First-principles data

Task: estimate the HSE06 result for Ba1 Ni1 O4 Y1 (Pnma).
Answer: ΔH<sub>f</sub> -2.51 eV atom⁻¹